First-principles data

Task: estimate the r2SCAN result for a free-standing 0.43 nm thick (0001) film of WC (P-6m2) (3 atomic layers, both faces W-terminated) (remark: this method missed its lab check on elements' work functions).
Answer: work function 4.99 eV

Task: estimate the RPBE//rev-vdW-DF2 result for CoCl2* + H* → CoCl* + HCl* on CoSi2(110) (Co/Si termination).
Answer: activation barrier from the separately adsorbed reactants 1.25 eV

Task: estimate the HSE06 on r2SCAN+rVV10 geometries result for a slab model of the antipolar orthorhombic Pbca ZrO2 (100) surface (free-standing, 6 cation layers) (indexed with a = 10.1 Å, b = 5.3 Å, c = 5.1 Å, clean slab biaxially strained by +3%) (remark: not checked against measurements; it may have no barrier to the lower form; only metastable; the k-mesh can miss a band edge).
Answer: electron affinity (from the bulk band edge, mean of both faces) 3.46 eV

Task: estimate the r2SCAN result for tantalum–silicon divacancy in ditantalum silicide (I4/mcm) (remark: this method missed its lab check on diffusion in compounds).
Answer: migration barrier (in the basal plane) 1.55 eV, activation energy of diffusion, formation plus migration (in the basal plane, stoichiometric crystal at 300 °C) 6.81 eV, migration barrier (along c) 0.71 eV and activation energy of diffusion, formation plus migration (along c, stoichiometric crystal at 300 °C) 5.97 eV